First-principles data

At the HSE06 on r2SCAN geometries level, an O atom (bonded to 2 In and 2 Zn; 3.59 Å from the defect) at an O vacancy (charge 0; the missing O was bonded to 2 In and 2 Zn; nearest metals Zn at 1.7 Å, In at 2.0 Å, In at 2.1 Å, Zn at 2.4 Å and In at 3.2 Å) in amorphous 1:1:2 indium-gallium-zinc oxide (remark: such values missed their lab check; a learned potential made the glass) shows a quadrupole coupling C_Q of ¹⁷O of -2.07 MHz. According to LAK on r2SCAN geometries, an O atom (bonded to 2 In and 1 Ga; 2.74 Å from the defect) at an O vacancy (charge 0; the missing O was bonded to 2 In and 1 Ga; nearest metals Ga at 1.6 Å, In at 1.7 Å, In at 2.5 Å, In at 3.5 Å and In at 3.5 Å) in a-InGaZnO$_4$ obtained at a quenching rate of 270 K ps⁻¹ (remark: such values missed their lab check; a learned potential made the glass) has a quadrupole coupling C_Q of ¹⁷O of 3.17 MHz. At the HSE06 on r2SCAN geometries level, an O atom (bonded to 3 In and 1 Ga; 2.47 Å from the defect) at interstitial H (charge -1; as a hydroxyl; nearest metals Zn at 2.4 Å, Zn at 2.5 Å, In at 2.6 Å, In at 2.8 Å and In at 3.0 Å) in amorphous 2:1:1 indium-gallium-zinc oxide (remark: such values missed their lab check; a learned potential made the glass; metals trap two of the electrons, and in HSE06 such forms are almost never as stable as charge +1) shows a quadrupole coupling C_Q of ¹⁷O of 3.46 MHz. At the HSE06 on r2SCAN geometries level, an O atom (bonded to 4 In; 3.25 Å from the defect) at interstitial H (charge +1; as a hydroxyl; nearest metals In at 2.6 Å, In at 2.6 Å, In at 3.0 Å, In at 3.1 Å and In at 3.2 Å) in amorphous 10:1:1 indium-gallium-zinc oxide (remark: such values missed their lab check; a learned potential made the glass; includes a lasting rearrangement of the glass) shows a quadrupole coupling C_Q of ¹⁷O of 3.69 MHz. According to HSE06 on r2SCAN geometries, an O atom (bonded to 3 In at 2.03 to 2.12 Å) in amorphous 3:2:1 indium-gallium-zinc oxide (non-defective cell, melt-quench realization 1) (remark: such values missed their lab check; a learned potential made the glass; the sign means little, as η is near 1) has a quadrupole coupling C_Q of ¹⁷O of 5.22 MHz. According to r2SCAN with semicore states, an O atom (bonded to 3 In and 1 Zn at 1.96 to 2.25 Å) in amorphous 4:1:1 indium-gallium-zinc oxide (non-defective cell, melt-quench realization 4) (remark: such values missed their lab check; a learned potential made the glass) has a quadrupole coupling C_Q of ¹⁷O of 4.49 MHz. At the HSE06 on r2SCAN geometries level, an O atom (bonded to 1 In and 2 Ga; 3.28 Å from the defect) at an O vacancy (charge 0; the missing O was bonded to 2 In and 1 Ga; nearest metals In at 1.8 Å, In at 2.3 Å, Ga at 3.0 Å, Ga at 3.1 Å and Ga at 3.3 Å) in amorphous In-Ga oxide (In:Ga = 1:1) (remark: such values missed their lab check; a learned potential made the glass; the sign means little, as η is near 1) shows a quadrupole coupling C_Q of ¹⁷O of 5.25 MHz. At the r²SCAN level, an O atom (bonded to 2 In and 2 Zn; 2.87 Å from the defect) at an O vacancy holding one H (charge -1; as H on metal; the missing O was bonded to 1 In and 3 Zn; nearest metals Zn at 1.8 Å, Zn at 2.1 Å, In at 2.2 Å, Zn at 2.4 Å and Zn at 3.3 Å) in amorphous InZnO_x (In/Zn = 1/1) (remark: such values missed their lab check; a learned potential made the glass; it may ionize in a larger cell; metals trap two of the electrons, and in HSE06 such forms are almost never as stable as charge +1) shows a quadrupole coupling C_Q of ¹⁷O of 4.34 MHz and a field-gradient asymmetry η of 0.33. At the r2SCAN with semicore states level, an O atom (bonded to 3 In and 1 Zn at 2.05 to 2.48 Å) in amorphous 5:1:3 indium-gallium-zinc oxide (non-defective cell, melt-quench realization 4) (remark: such values missed their lab check; a learned potential made the glass) shows a quadrupole coupling C_Q of ¹⁷O of 2.35 MHz. At the r²SCAN level, an O atom (bonded to 2 Ga and 1 Zn at 1.83 to 1.95 Å) in amorphous 2:1:2 indium-gallium-zinc oxide (non-defective cell, melt-quench realization 4) (remark: such values missed their lab check; a learned potential made the glass) shows a quadrupole coupling C_Q of ¹⁷O of -4.41 MHz and a field-gradient asymmetry η of 0.62. According to r²SCAN, an O atom (bonded to 3 Ga; 2.58 Å from the defect) at an O vacancy (charge 0; the missing O was bonded to 3 Ga; nearest metals Ga at 1.5 Å, Ga at 1.6 Å, Ga at 2.2 Å, Ga at 3.5 Å and Ga at 3.9 Å) in amorphous InGaO_x (In/Ga = 1/5) (remark: such values missed their lab check; a learned potential made the glass) has a quadrupole coupling C_Q of ¹⁷O of 6.07 MHz and a field-gradient asymmetry η of 0.16. At the LAK on r2SCAN geometries level, an O atom (bonded to 3 In and 1 Zn; 2.76 Å from the defect) at an O vacancy holding one H (charge +1; as H on metal; the missing O was bonded to 1 In and 3 Zn; nearest metals Zn at 1.7 Å, Zn at 1.9 Å, In at 2.2 Å, Zn at 2.5 Å and Ga at 3.6 Å) in amorphous In-Ga-Zn oxide (In:Ga:Zn = 1:1:4) (remark: such values missed their lab check; a learned potential made the glass) shows a quadrupole coupling C_Q of ¹⁷O of -2.60 MHz. At the LAK on r2SCAN geometries level, an O atom (bonded to 2 In and 2 Zn; 3.57 Å from the defect) at interstitial H (charge -1; as H on metal; nearest metals Ga at 1.6 Å, Zn at 2.1 Å, In at 3.1 Å, Zn at 3.2 Å and In at 3.3 Å) in amorphous In-Ga-Zn oxide (In:Ga:Zn = 3:1:2) (remark: such values missed their lab check; a learned potential made the glass; usually not the lowest form at this charge; includes a lasting rearrangement of the glass) shows a quadrupole coupling C_Q of ¹⁷O of 2.43 MHz. According to r²SCAN, an O atom (bonded to 1 Ga and 3 Zn; 3.21 Å from the defect) at interstitial H (charge -1; as a hydroxyl; nearest metals Zn at 2.3 Å, Zn at 2.4 Å, Ga at 2.5 Å, Zn at 2.5 Å and Zn at 2.6 Å) in amorphous GaZnO_x (Ga/Zn = 1/5) (remark: such values missed their lab check; a learned potential made the glass; it may ionize in a larger cell; metals trap two of the electrons, and in HSE06 such forms are almost never as stable as charge +1; includes a lasting rearrangement of the glass) has a quadrupole coupling C_Q of ¹⁷O of 1.42 MHz and a field-gradient asymmetry η of 0.50. At the r²SCAN level, an O atom (bonded to 4 In; 3.79 Å from the defect) (the lower in coupling of 2 such) at an O vacancy holding two H (charge 0; as two H on metals; the missing O was bonded to 4 In; nearest metals In at 2.0 Å, In at 2.2 Å, In at 2.3 Å, In at 2.6 Å and In at 3.7 Å) in non-crystalline In$_2$O$_3$ (remark: such values missed their lab check; a learned potential made the glass) shows a quadrupole coupling C_Q of ¹⁷O of -2.16 MHz and a field-gradient asymmetry η of 0.64. At the LAK on r2SCAN geometries level, an O atom (bonded to 3 In and 1 Ga; to 2 In and 1 Ga without the defect; 2.85 Å from the defect) at an O vacancy (charge 0; the missing O was bonded to 3 In and 1 Ga; nearest metals In at 2.1 Å, In at 2.1 Å, Ga at 2.2 Å, In at 2.4 Å and In at 2.6 Å) in amorphous 3:1:1 indium-gallium-zinc oxide (remark: such values missed their lab check; a learned potential made the glass; it may ionize in a larger cell) shows a quadrupole coupling C_Q of ¹⁷O of 1.84 MHz. At the LAK on r2SCAN geometries level, an O atom (bonded to 2 In and 1 Ga at 1.88 to 2.16 Å) in amorphous InGaO_x (In/Ga = 2/1) (non-defective cell, melt-quench realization 1) (remark: such values missed their lab check; a learned potential made the glass) shows a quadrupole coupling C_Q of ¹⁷O of 4.93 MHz. At the HSE06 on r2SCAN geometries level, an O atom (bonded to 2 In and 2 Zn; 3.39 Å from the defect) at an O vacancy (charge 0; the missing O was bonded to 1 In, 2 Ga and 1 Zn; nearest metals Ga at 1.5 Å, In at 1.9 Å, Zn at 2.0 Å, Ga at 2.4 Å and In at 3.2 Å) in amorphous In-Ga-Zn oxide (In:Ga:Zn = 2:1:3) (remark: such values missed their lab check; a learned potential made the glass) shows a quadrupole coupling C_Q of ¹⁷O of -1.93 MHz. At the r²SCAN level, an O atom (neighbours Zn at 1.92 Å (which has 4 O), Zn at 1.94 Å (3 O), Zn at 2.05 Å (4 O), In at 2.14 Å (6 O); 2.52 Å from the defect) at an O vacancy (charge 0; the missing O was bonded to 2 In and 2 Zn; nearest metals Zn at 1.7 Å, In at 1.8 Å, In at 2.1 Å, Zn at 2.9 Å and Zn at 3.5 Å) in amorphous InZnO_x (In/Zn = 1/2) (remark: such values missed their lab check; a learned potential made the glass; it may ionize in a larger cell) shows a quadrupole coupling C_Q of ¹⁷O of -2.20 MHz and a field-gradient asymmetry η of 0.70. At the LAK on r2SCAN geometries level, an O atom (bonded to 2 In and 1 Ga; 1.67 Å from the defect) at interstitial H (charge -1; as a hydroxyl; nearest metals Ga at 2.3 Å, In at 2.6 Å, In at 2.7 Å, Ga at 2.7 Å and In at 2.9 Å) in amorphous In-Ga-Zn oxide (In:Ga:Zn = 2:2:1) (remark: such values missed their lab check; a learned potential made the glass; the structure isn't a minimum in HSE06; metals trap two of the electrons, and in HSE06 such forms are almost never as stable as charge +1) shows a quadrupole coupling C_Q of ¹⁷O of 4.83 MHz. According to LAK on r2SCAN geometries, an O atom (neighbours Ga at 1.83 Å (which has 4 O), In at 2.05 Å (5 O), In at 2.14 Å (6 O); 2.39 Å from the defect) at an O vacancy holding two H (charge 0; as two H on metals; the missing O was bonded to 4 Ga; nearest metals Ga at 1.6 Å, Ga at 2.1 Å, Ga at 2.3 Å, Ga at 2.3 Å and Ga at 3.2 Å) in amorphous InGaO_x (In/Ga = 1/2) (remark: such values missed their lab check; a learned potential made the glass) has a quadrupole coupling C_Q of ¹⁷O of 5.09 MHz and a field-gradient asymmetry η of 0.42. At the LAK on r2SCAN geometries level, an O atom (bonded to 2 In and 1 Ga; 2.65 Å from the defect) at an O vacancy holding two H (charge 0; as two H on metals; the missing O was bonded to 2 In and 2 Ga; nearest metals Ga at 2.1 Å, In at 2.1 Å, Ga at 2.2 Å, In at 2.5 Å and Ga at 3.3 Å) in amorphous In-Ga oxide (In:Ga = 3:1) (remark: such values missed their lab check; a learned potential made the glass) shows a quadrupole coupling C_Q of ¹⁷O of 4.99 MHz. According to HSE06 on r2SCAN geometries, an O atom (bonded to 1 In, 1 Ga and 2 Zn; 3.17 Å from the defect) at an O vacancy holding one H (charge +1; as H on metal; the missing O was bonded to 1 In, 1 Ga and 2 Zn; nearest metals Zn at 1.9 Å, In at 2.0 Å, Ga at 2.9 Å, Zn at 3.5 Å and Zn at 3.6 Å) in amorphous 5:1:6 indium-gallium-zinc oxide (remark: such values missed their lab check; a learned potential made the glass; includes a lasting rearrangement of the glass) has a quadrupole coupling C_Q of ¹⁷O of 2.83 MHz. According to r2SCAN with semicore states, an O atom (bonded to 3 In and 1 Zn at 1.91 to 2.27 Å) in amorphous InZnO_x (In/Zn = 2/1) (non-defective cell, melt-quench realization 2) (remark: such values missed their lab check; a learned potential made the glass) has a quadrupole coupling C_Q of ¹⁷O of -1.78 MHz. According to r²SCAN, an O atom (bonded to 2 In and 1 Ga; 3.48 Å from the defect) at interstitial H (charge +1; as a hydroxyl; nearest metals Ga at 2.5 Å, Ga at 2.6 Å, In at 2.9 Å, In at 3.3 Å and Zn at 3.5 Å) in amorphous 1:3:2 indium-gallium-zinc oxide (remark: such values missed their lab check; a learned potential made the glass) has a quadrupole coupling C_Q of ¹⁷O of 3.80 MHz and a field-gradient asymmetry η of 0.73. According to r²SCAN, an O atom (bonded to 3 Ga; 3.91 Å from the defect) at an O vacancy (charge +2; the missing O was bonded to 4 Ga; nearest metals Ga at 2.1 Å, Ga at 2.2 Å, Ga at 2.3 Å, Ga at 2.4 Å and Ga at 3.3 Å) in non-crystalline Ga$_2$O$_3$ (remark: such values missed their lab check; a learned potential made the glass) has a quadrupole coupling C_Q of ¹⁷O of 5.84 MHz and a field-gradient asymmetry η of 0.12.